B3 Co2 (P6_3/mmc) by HISS → electronic density of states near the Fermi level (within about 0.2 eV) 0.328 states/eV per atom, single-crystal elastic constant C11 258.0 GPa, single-crystal elastic constant C12 370.1 GPa, single-crystal elastic constant C13 230.7 GPa, single-crystal elastic constant C33 699.6 GPa, single-crystal elastic constant C44 220.0 GPa
Fe3 Mn1 Ni12 (P4/mmm) by MEAM (force field) → Voigt–Reuss–Hill shear modulus 88.09 GPa, VRH-averaged elastic modulus E 227.7 GPa, single-crystal elastic constant C11 271.9 GPa, single-crystal elastic constant C12 137.9 GPa, single-crystal elastic constant C13 138.2 GPa, single-crystal elastic constant C33 273.9 GPa